formula  symmetry  system  method  density of states within about 0.4 eV of the Fermi level [states/eV per atom]
La2Ag3CuAl4  C222  strontium at the lanthanum position, substituted fraction x = 1/6  DFT-PBEsol  0.596